{"formula": "Na2MnF6", "sg": "P-31m", "case": "no spin", "xc": "r2SCAN+rVV10", "volume per atom [Å³ per atom]": 11.9}
{"formula": "B19 TiPd", "sg": "Pmma", "case": "-3.6% uniaxial strain along [100]", "xc": "vdW-DF-cx", "mean density of states in a window of roughly ±0.2 eV centred on E_F [states/eV per atom]": 1.205, "Fermi-surface average of v_F [10⁵ m/s]": 2.783}
{"formula": "Mg2ZrNi4Ge", "sg": "P4/mmm", "case": "on the lattice of Mg2ZrRh4Ge", "xc": "r2SCAN meta-GGA", "mean density of states in a window of roughly ±0.2 eV centred on E_F [states/eV per atom]": 0.658}
{"formula": "Pt2CuAl4", "sg": "R-3m", "xc": "BLYP", "remark": "doubtful: it includes the strain energy of another functional's geometry", "E_form [eV per atom]": -0.81}
{"formula": "BeMg3S4", "sg": "I-42m", "xc": "HSE06 hybrid DFT", "m_e* [m0]": 0.42}
{"formula": "HgTe", "sg": "P3221", "measured": "HgTe (F-43m): hole mass = 0.42 m_e", "xc": "r2SCAN+D3(BJ)", "harmonic mean of the directional hole effective masses [m0]": 0.651}
{"formula": "KAg2PO4", "sg": "I-42m", "xc": "DFT (PBEsol)", "harmonic mean of the directional hole effective masses [m0]": 1.090}
{"formula": "InGa3Al4N8", "sg": "P3m1", "case": "at 6 GPa", "xc": "GLLB-SC", "m_e* [m0]": 0.36}
{"formula": "C4H8N2O4", "sg": "C2/m", "case": "+2.4% shear strain between [100] and [010]", "xc": "r2SCAN+D3(BJ)", "remark": "doubtful", "harmonic mean of the directional hole effective masses [m0]": 5.433}
{"formula": "WAs", "sg": "I4_1md", "case": "on the lattice of WP", "xc": "HSE06 hybrid DFT", "mean density of states in a window of roughly ±0.2 eV centred on E_F [states/eV per atom]": 0.406, "Fermi-surface average of v_F [10⁵ m/s]": 5.712}
{"formula": "V2Pd3", "sg": "I4/mmm", "xc": "PET-MAD-S 1.6 (machine-learned potential)", "bulk modulus B_0 [GPa]": 184}
{"formula": "Hf2N2Se", "sg": "P6_3/mmc", "case": "+0.8% biaxial strain in the (0001) plane", "xc": "PET-OMat-S (machine-learned potential)", "ΔE vs. the undeformed cell [meV atom⁻¹]": 2.053, "mean in-plane stress σ_∥ (positive = tensile) [GPa]": 2.807}
{"formula": "C4H10Se", "sg": "P1", "case": "on the lattice of C4H10S", "xc": "rVV10", "m_e* [m0]": 0.93}
{"formula": "Au4CuIn4", "sg": "I-42m", "xc": "HSE06 hybrid DFT", "E_form [eV per atom]": -0.13}
{"formula": "Nb3VSe8", "sg": "P-6m2", "xc": "rVV10", "E_form [eV per atom]": -0.76}
{"formula": "Cu2AlBS4", "sg": "Aem2", "xc": "r2SCAN meta-GGA", "m_e* [m0]": 0.49}
{"formula": "cadmium diarsenide (CdAs2)", "sg": "I4_122", "case": "+1% biaxial strain in the (110) plane", "xc": "sX-LDA", "threshold energy for strong absorption (10 per micrometer) [eV]": 1.794, "power reflection coefficient at 589 nm [%]": 43.69, "index of refraction at 589 nm": 4.689, "Im(ñ) at 589 nm": 0.973, "index of refraction at 193 nm": 1.217, "Im(ñ) at 193 nm": 2.203}
{"formula": "Ti3InN", "sg": "Pm-3m", "case": "+2.4% biaxial strain in the (111) plane", "xc": "r2SCAN meta-GGA", "calculated VBM–CBM gap [eV]": 0.00}
{"formula": "Y3Ta2N5O2", "sg": "I4/mmm", "case": "at 5 GPa", "xc": "DFT-LDA", "calculated direct band gap [eV]": 0.275}
{"formula": "Cd8SeS3Te4", "sg": "C2", "xc": "DFT (PBEsol)", "E_form [eV per atom]": -0.47}
{"formula": "Li3AsSe4", "sg": "P-43m", "xc": "r2SCAN meta-GGA", "volume per atom [Å³ per atom]": 23.8}
{"formula": "Sc4PSeS2", "sg": "P2/m", "case": "+2% biaxial strain in the (100) plane, other dimensions held", "xc": "r2SCAN meta-GGA", "mean density of states in a window of roughly ±0.2 eV centred on E_F [states/eV per atom]": 0.458, "ΔE vs. the undeformed cell [meV atom⁻¹]": 9.658, "mean in-plane stress σ_∥ (positive = tensile) [GPa]": 4.127}
{"formula": "Sc3Pd2Al3Ga", "sg": "P-6", "xc": "r2SCAN meta-GGA", "mean density of states in a window of roughly ±0.2 eV centred on E_F [states/eV per atom]": 0.546}
{"formula": "RaMoF6", "sg": "R-3m", "case": "-2% biaxial strain in the (11-20) plane", "xc": "r2SCANh", "magnetization M [μB per atom]": 0.25}